Simulation summary

Crystal & Space group & System & Functional & Result \\
\hline
Ti$_3$AlC & Pm$\bar{3}$m, No. 221 & point defect $\mathrm{Ge_{C}}$, substitution level 1/8 & DFT (r2SCAN) & lattice constant a 4.227 Å; mean distance from the doped site to its 6 nearest neighbours 2.284 Å; change in volume per atom 4.406 % \\
GaAlB2P4 & Cm & (010) surface, 5.2 Å film & DFT (r2SCAN) & mean distance to the nearest neighbour 2.050 Å; distance between the film's outermost nuclei 4.073 Å; shortest distance between two atoms 1.918 Å \\
CoPtNi$_2$Al$_4$ & I4/mmm, No. 139 & - & HISS & density of states within about 0.4 eV of the Fermi level 0.167 states/eV per atom; spin polarisation near the Fermi level 23.88 %; largest spin moment on one atom 1.654 μB \\
Na$_2$MnSnSe$_4$ & I$\bar{4}$, No. 82 & point defect $\mathrm{Ga_{Sn}}$, substitution level 1/4 & DD-PBE0 & calculated widest gap near the Fermi level 1.256 eV; net spin moment of the cell 1 μB; largest spin moment on one atom 4.278 μB \\